Pd2HfIn (Fm-3m)
functional: LDA
magnetic moment: 0.00 μB/atom

Ti2AlC MAX phase, spin-orbit: if heavy
functional: r²SCAN
electrical resistivity of a square nanowire 8 nm wide at 300 K (r2SCAN, with any SOC correction): 16.8 μΩ cm